## β-Si3N4 (P63/m), P on Si's site next to interstitial H, charge -2, atom: N with 1 H at 1.02 Å and 2 Si at 1.69 Å, 1.0 Å from the defect
DFT (r2SCAN) results
ground-state Bader charge of N: -2.05 e
change in N Bader charge relative to the perfect crystal: 0.26 e